Calculated properties

MnRu2Sb in Fm-3m by optB86b-vdW+SOC => total magnetic moment per atom 1.00 μ_B/atom
Ni₄Pd₃Pt in I4/mmm, +3% (001) biaxial strain, out-of-plane dimension fixed by r²SCAN => total magnetic moment per atom 0.62 μ_B/atom
Co₃Ge₂Nb in P4/mmm by GAM => total magnetic moment per atom 0.27 μ_B/atom
Co₂PdPt in P3m1, lattice fixed to that of FeCo₂Pd by GGA-PBEsol => total magnetic moment per atom 1.00 μ_B/atom
double perovskite Ba₂FeMoO₆ by r²SCAN => total magnetic moment per atom 0.40 μ_B/atom [measured: saturation moment per atom 0.3 μB (double perovskite, polycrystal, high-field value, low temperature, SQUID magnetometry)]
Fe₂MgMnN in P4/mmm, under biaxial strain of +1% in the (001) plane by r²SCAN (remark: doubtful: it relaxed to a cell whose proportions differ from the given one's by over 8%) => total magnetic moment per atom 1.64 μ_B/atom
Sr2ZrIrO6 in C2/m, at 6 GPa by DFT-LDA => total magnetic moment per atom 0.00 μ_B/atom
CoNd₂O₄ in I4/mmm by r²SCAN => total magnetic moment per atom 1.18 μ_B/atom
Fe₂Ni₃Pt₅ in C2/m by BEEF-vdW => total magnetic moment per atom 0.97 μ_B/atom
AlCo₅ in P4/mmm, lattice fixed to that of Pt₅Al by BEEF-vdW => total magnetic moment per atom 1.43 μ_B/atom
SrCaFeN2 in C2/m, -2.25% uniaxial strain along [100], other dimensions held by AK13 => total magnetic moment per atom 0.00 μ_B/atom
Zn2CrO4 in C2/c by HSE => total magnetic moment per atom 0.29 μ_B/atom
orthorhombic CuGeO₃ in Pmma, +1.5% [001]/[100] shear strain by r²SCAN+D3(BJ) => total magnetic moment per atom 0.20 μ_B/atom
CrGaRu₂Zn in Pmmn by BEEF-vdW => total magnetic moment per atom 0.23 μ_B/atom
AsCe₂Cl₂I in P4mm, uniaxially strained by +1% along [001] by optB86b-vdW => total magnetic moment per atom 0.31 μ_B/atom
FeMnSe₃ in P2₁/m by DFT-LDA => total magnetic moment per atom 0.70 μ_B/atom